Simulation summary

Formula; Symmetry; Case; Theory; Remark; Result
gas-phase ligand exchange Ni(CH2CHCH2)Cp + SiH3N(CH3)2 → Ni(N(CH3)2)Cp + SiH3CH2CHCH2; -; -; r2SCAN-D4//ωB97X-D3(BJ); not checked against measurements; H(products) − H(reactants) at 298 K 112.6 kJ/mol
hydroxylated monoclinic ZrO2(-111), with 4.5 bridging OH per nm²; -; reaction O-H* + SiMe2(NMe2)2 → O-SiMe2(NMe2)* + HNMe2 (SiMe2(NMe2)2 = bis(dimethylamino)dimethylsilane), 1.33 nm² cell; r2SCAN+rVV10; "this method missed its lab check on barriers; includes a rearrangement of the surface"; E_a from the adsorbed state 1.04 eV
CsCl-type RuSi; Pm-3m; -; r2SCAN+SOC + Boltzmann transport; the same calculation in r2SCAN missed its lab check; "phonon-limited electrical resistivity at 295 K 4.55 μΩ·cm; phonon-limited electrical resistivity at 373 K 5.99 μΩ·cm; phonon-limited electrical resistivity at 673 K 11.3 μΩ·cm"
bare TiN(100) surface; -; "reaction Ru(PhEt)(Et-chd) → Ru(PhEt)* + Et-chd* (Ru(PhEt)(Et-chd) = (1-ethyl-1,4-cyclohexadiene)(ethylbenzene)ruthenium) at a full inhibitor layer of 3-hexyne (bound by hexyne → C6H9* + ½ H2; 2.8 per nm²), less one molecule per cell,, supercell area of 1.78 nm²"; rev-vdW-DF2//r2SCAN+rVV10; "not checked against measurements; a spectator ligand has slipped on or left its metal; from a constrained structure, not a true saddle"; "energy of the transition state with respect to the separated reactants 1.50 eV; E_a from the adsorbed state 2.35 eV; transition-state energy difference between the inhibited and uninhibited surfaces (inhibited − uninhibited, each at its best site) 1.10 eV"